Computed values

InGaZnO4 in the amorphous state, O atom (bonded to 4 In; 3.12 Å from the defect) at interstitial H (charge -1; as H on metal; nearest metals Ga at 1.8 Å, In at 2.0 Å, Ga at 2.9 Å, In at 2.9 Å and In at 3.0 Å)
functional: DFT (r2SCAN)
remark: not checked against measurements; a learned potential made the glass; usually not the lowest form at this charge; without the cell's charged background, about 0.2 eV higher per unit of positive charge; with the core hole its sign may differ
initial-state O 1s core-level shift (CLS) from the mean O binding energy in the defect-free film: -0.23 eV
O 1s binding energy shift in the initial-state approximation, relative to the same atom without the defect: -0.28 eV